First-principles data

* In7AlP7As in Pm, +1% biaxial strain in the (001) plane: r2SCAN meta-GGA hole mass (harmonic mean over directions) 0.196 m_e, energy relative to the unstrained cell 2.271 meV/atom, mean in-plane stress, positive in tension 1.437 GPa
* CaCl2 (calcium chloride), nanosheet, +3% uniaxial strain in its plane, at right angles to a shortest lattice vector, other dimensions held: DFT (PBEsol) mean distance to the nearest neighbour 2.730 Å, height between the outermost atoms 2.720 Å, shortest distance from Cl to its first shell of neighbours 2.730 Å, longest distance from Cl to its first shell of neighbours 2.756 Å